Simulation summary

formula	space group	system	theory	remark	result
polar o-ZrO<sub>2</sub> co-doped on the cation sublattice with Si (3.12%) and Ce (3.12%)	-	0 GPa, Zr<sub>30</sub>SiCeO<sub>64</sub> quasirandom supercell, single configuration	DFT-r2SCAN	not checked against measurements	tr(ε<sub>∞</sub>)/3 5.04
β-Si<sub>3</sub>N<sub>4</sub>(0001) surface with 6.0 OH groups and 6.0 NH groups per nm²	-	etch step (*N)2(*NH)Si(OH) + H2O(g) + H2O(g) → (*N)(*NH)Si(OH)2 + *NH + H2O(g) (H2O breaking the Si-N back bond (to *N), with a second H2O as the proton's relay), 1.50 nm² supercell	HSE06-D3(BJ)//r2SCAN+rVV10	r2SCAN+rVV10 missed its lab check on barriers; the surface is metastable, as it has a lower form	activation energy from the adsorbed state 2.23 eV; E<sub>TS</sub> (relative to separated reactants) 1.09 eV; activation energy E<sub>a</sub> of the reverse reaction from an intermediate 1.05 eV
MoO<sub>2</sub>I<sub>2</sub>* + B* → MoO<sub>2</sub>I* + BI* on Mo(110) (23.2 B/nm² precoverage)	-	1.12 nm² surface supercell	harmonic transition-state theory on RPBE//rev-vdW-DF2	the path may rise further; only an estimate, as no saddle converged; may be too fast, as any rise to the separated fragments isn't counted	log10 of the forward reaction rate per site in s⁻¹ at unit coverages and 200 °C 4.7; log10 of the forward reaction rate per site in s⁻¹ at unit coverages and 300 °C 6.0; log10 of the forward reaction rate per site in s⁻¹ at unit coverages and 400 °C 7.0
H-covered GaN(000-1)	-	reaction B(C2H5)3(g) + H* → B(C2H5)2* + C2H6(g) (exchange with a surface group; the molecule's C atom bonds to the surface group's H atom, and the rest of the molecule stays on the surface) at a surface N atom, H on three top atoms in four, 1.05 nm² cell	rev-vdW-DF2//r2SCAN+rVV10	not checked against measurements	activation energy from the adsorbed state 2.12 eV; TS energy vs. separated reactants 1.52 eV; E<sub>b</sub>,rev referenced to the adsorbed products 2.70 eV; overall barrier height, largest energy difference between any state and a later, higher one, counting desorption 2.12 eV
α-cristobalite SiO2(101) with 4.9 single silanols per nm²	-	reaction O-W(NtBu)2(NMe2)* + H2O + H2O → O-W(NtBu)2(OH)* + HNMe2 + H2O (co-reactant's ligand exchange; following O-H* + W(NtBu)2(NMe2)2 → O-W(NtBu)2(NMe2)* + HNMe2; the grafted W is bonded to one O of the surface), 1.63 nm² cell	r2SCAN+rVV10	-	E<sub>HOMO</sub> (slab, vs. vacuum, after reaction, any gas product removed) -6.24 eV; energy of the slab's lowest unoccupied state relative to the vacuum level after reaction and removal of any gas-phase product -1.89 eV; outward dipole moment change Δμ per cell after the reaction step, relative to the surface before it, excluding any gas-phase product 0.01 e Å
c-Si	-	complex formed by a platinum substitutional and an arsenic substitutional (Pt<sub>Si</sub>–As<sub>Si</sub>), overall spin moment 0 μB when the defect charge is +1, 1 μB when it is 0	DFT-r2SCAN	such barriers missed their lab check, and real ones can be far lower	activation barrier for capture of an electron at charge +1, Marcus model 0.21 eV; non-radiative hole-capture barrier by Marcus theory, starting from charge state 0 0.27 eV
wurtzite AlN	-	cobalt-on-aluminum substitution (Co<sub>Al</sub>), charge 0, spin 2, about Cs symmetry, nucleus: N with 3 Al at 1.88 Å and 1 Co at 1.96 Å, 1.96 Å from the atom with the most spin	r2SCAN on HSE06 geometries	-	quadrupolar coupling constant C<sub>Q</sub> for nitrogen-14 0.80 MHz; N↑ − N↓ in the atom's Voronoi cell 0.207 electrons
4H-SiC	P63mc	interstitial Ru, net spin 1 μB at charge +1 and 0 μB at charge 0, in a metastable form at charge 0	DFT-r2SCAN	one charge is never the lowest (negative U); a lower electronic state was found; the carrier changes its orbital on the way; from an extrapolated curve; such barriers missed their lab check, and real ones can be far lower	classical barrier to electron trapping by the defect in charge state +1, from configuration-coordinate curves 0.03 eV
TiSi	Pnma	iridium at an interstitial site (Ir<sub>i</sub>)	DFT-r2SCAN	not checked against measurements	E<sub>sol</sub>(Ir) vs. bulk Ir 3.05 eV
an extra Au atom in amorphous Si2N2O	-	charge +1, Fermi level at mid-gap, mean over cells' lowest sites	HSE06 on r2SCAN geometries	not checked against measurements; a learned potential made the glass	solution energy relative to an isolated Au atom -0.35 eV
SiGe:Zn (F-43m, N_Zn = 3.7×10²⁰ cm⁻³, 1.56% of Ge sites)	-	chemically ordered alloy, periodic neutral impurities, r2SCAN lattice of the undoped host, spin-orbit coupling neglected	DFT-r2SCAN	not checked against measurements	band-unfolding weight on the Fermi surface 53 %; zinc admixture in the band at the Fermi energy 8.5 %; band weight on replaced host atom (undoped, at FS) 0.9 %
the gas-phase protolysis MoH2Cl2 + H2 → MoH3Cl + HCl	-	-	collision-limit rate theory on PBE0-D3(BJ)//ωB97X-D3(BJ)	the same calculation in ωB97M-V missed its lab check on rates; no saddle was found, and the real rate may be far lower	upper bound on log10 k<sub>HPL</sub> at 100 °C (k in cm³/molecule/s) -28.0; upper bound on log10 k<sub>HPL</sub> at 200 °C (k in cm³/molecule/s) -23.8; upper bound on log10 k<sub>HPL</sub> at 300 °C (k in cm³/molecule/s) -21.1; upper bound on log10 k<sub>HPL</sub> at 400 °C (k in cm³/molecule/s) -19.2
CH* on Al/Cu-terminated η2-CuAl(001) (b < c < a)	-	1.23 nm² surface supercell	RPBE//rev-vdW-DF2	not checked against measurements; the surface itself rearranges; at best metastable in rev-vdW-DF2; lies above a mixture of thinner and denser layers in rev-vdW-DF2	average formation energy per adsorbate at a coverage of 10.6 nm⁻², relative to gas-phase CH<sub>4</sub> and H<sub>2</sub> 2.36 eV
Ru<sub>35</sub>Nb<sub>65</sub> with an amorphous structure	-	amorphized by a melt-quench cycle	DFT-PBEsol	not fully relaxed; a learned potential made the glass	mass per unit volume 9.53 g/cm3
an extra F atom in amorphous W4N	-	mean over cells, without zero-point energy	RPBE on rescaled r2SCAN geometries	not checked against measurements; a most stable site has a host atom moved to another place, and a lower one may have been missed; the glass itself settled at a site, which makes this unsure; a cell of the glass isn't fully settled; a learned potential made the glass	ΔE<sub>sol</sub> per atom from F<sub>2</sub>(g) at the lowest-energy site -1.74 eV
hydroxylated α-Al2O3(0001), with 15.3 bridging OH per nm²	-	band of the bend of CH bonded to two C and Ru (mixed with the C-C stretch of CH bonded to two C and Ru; the 2nd highest in wavenumber of 5 such; 2 modes per cell) at the reacting site after the step O-H* + RuCp2 → O-Ru(C5H5)* + CpH, 1.4 nm² cell	DFT-PBEsol	such values missed their lab check in r2SCAN+rVV10; the product may have lower forms	intensity-weighted band center in the harmonic approximation 1017 cm-1
an extra C atom in amorphous Ti35Al15N50	-	in one cell, at the most stable site, with nearby atoms Ti 1.95, Al 1.97, Ti 2.08, Ti 2.22, Ti 2.32, Ti 2.48 Å away, without zero-point energy	DFT-r2SCAN	not checked against measurements; the glass itself settled at a site, which makes this unsure; a learned potential made the glass	per-atom solution energy at the ground-state site, relative to diamond -0.73 eV
C on Ga's site with added H near the interface of Al2O3 on GaN(0001)	-	5.9 Å into the GaN from interface 1, the Ga face, (0001), of GaN against Al2O3	DFT-r2SCAN	one site in one model; the passivant doesn't stay bonded at the defect; not checked against measurements	binding energy with respect to atomic H (positive = exothermic binding), q = +2 → +2 4.36 eV; binding energy with respect to atomic H (positive = exothermic binding), q = +1 → +1 2.51 eV; binding energy (BE) relative to gas-phase atomic H (E<sub>F</sub> − E<sub>VBM</sub> = 0 in GaN, positive means bound) 4.12 eV; H removal energy referenced to the free atom at E<sub>F</sub> = (E<sub>c</sub> + E<sub>v</sub>)/2 of GaN (positive if bound) 2.94 eV
magnesium at the Σ9 (114)[1-10] symmetric tilt grain boundary in fcc rhodium	-	1 solute atom per 1.23 nm²	DFT-PBEsol	the same calculation in r2SCAN missed its lab check	solute binding energy at the most stable site relative to a substitutional site in bulk Rh, negative if bound -0.70 eV
interstitial hydrogen at the coincidence boundary between B20-type CoSi(001) and the Ti-terminated TiN(111) surface	-	areal solute density 1/1.15 nm⁻², commensurate 6:15 surface cells, θ = 0°, ε(TiN) = 1.5%, -2.4%	DFT-r2SCAN	not checked against measurements; an idealized interface, with no sites tried inside the TiN; r2SCAN probably overstates its magnetism; the host has moments that may be an artifact; the interface was relaxed in a higher electronic state	most negative segregation energy from an interstitial site in bulk CoSi (negative if segregation is favoured) -1.20 eV
HfZrO4	Pc	Y on Hf's site next to a vacancy of O, polar orthorhombic phase, Hf and Zr in alternate (001) planes, charge 0, spin 1/2, on the O site with 2 Hf and 1 Zr at a mean 2.11 Å, about C1 symmetry, nucleus: Hf with 6 O at 2.02 to 2.22 Å, 3.6 Å from the atom with the most spin	DFT-HSE06	-	N↑ − N↓ in the atom's Voronoi cell 0.145 electrons; s-projected spin magnetization within the atom's PAW sphere 0.002 electrons; p-orbital spin population in the atom's PAW sphere 0.005 electrons; d-orbital spin population in the atom's PAW sphere 0.050 electrons
zinc-blende BN	-	complex formed by an oxygen-on-nitrogen substitution and a carbon-on-boron substitution (O<sub>N</sub>–C<sub>B</sub>), defect charge -1, Cs point symmetry	DFT-r2SCAN	-	mean separation of the defect's carbon atom from 2 neighbouring nitrogen atoms 1.438 Å; mean separation of the defect's oxygen atom from 2 neighbouring boron atoms 1.458 Å; net spin magnetic moment 1 Bohr magnetons
bare GaAs(110) with an in-plane strain of −1.5%	-	reaction Ga(CH3)3(g) → Ga(CH3)2* + CH3* (dissociative adsorption; Ga(CH3)2 goes to the As atom and CH3 to the Ga atom) at two bonded surface atoms (bare Ga and bare As), surface cell area 1.31 nm²	r2SCAN+rVV10	-	ZPE(adsorbed state before reaction) − ZPE(separated reactants) 0.04 eV; zero-point vibrational energy (ZPVE) correction to the reaction energy of the product relative to the separated reactants 0.06 eV
zinc–oxygen bond breaking in Zn(OH)(H<sub>2</sub>O)<sub>2</sub>–OZn(OH)(H<sub>2</sub>O)<sub>2</sub> on reaction with HBr in water (cluster model of an oxide of indium, gallium, zinc or tin, for example IGZO or ITO)	-	3 more waters included explicitly, 1 mol dm⁻³ etchant with its components already associated, metal first takes up the new ligand	ωB97M-V/SMD//B3LYP-D4	this method missed its lab check; includes the metal's uptake of water; the metal may hold too few waters; forms with a further bridge, which can be much lower, were left out	electronic energy of TS1 (Zn–Br bond formation) relative to the isolated reactants -126.3 kJ mol⁻¹